1. ordered YAlGe₀.₅Si₀.₅(010) slab (No. 38), 8.0 Å slab: PBEsol surface energy σ 1.4 J/m²
2. ZrSiO4 (I-4m2), (100) surface, 7.4 Å film: PBEsol electron affinity χ 2.6 eV